Simulation summary

RPBE on rescaled r2SCAN geometries predicts that an interstitial fluorine atom in cubic titanium(IV) carbide [Fm-3m] (F pushes one C aside and takes its lattice position, F₂ atmosphere at 1 bar, barring compound formation) (remark: not checked against measurements; beyond the dilute limit, so only a formal value) has a log10 of the solubility in F atoms per host atom (100 °C) of 3.7, a log10 of the solubility in F atoms per host atom (400 °C) of 0.5 and a log10 of the solubility in F atoms per host atom (800 °C) of -1.0.
PBEsol on rescaled r2SCAN geometries predicts that vacancy-trapped fluorine in cubic columbium [Im-3m] (equilibrated vacancies, P_HF = P_H₂ = 1 bar, provided no compound phase forms) (remark: not checked against measurements) has a log10 of the solubility in F atoms per host atom (100 °C) of -31.8, a log10 of the solubility in F atoms per host atom (400 °C) of -19.2 and a log10 of the solubility in F atoms per host atom (800 °C) of -13.2.
r²SCAN gives an interstitial fluorine atom in cubic nickel disilicide [Fm-3m] (p(F₂) = 1 bar, compound formation neglected) (remark: not checked against measurements) a log10 of the solubility in F atoms per host atom (400 °C) of -2.1 and a log10 of the solubility in F atoms per host atom (800 °C) of -2.8.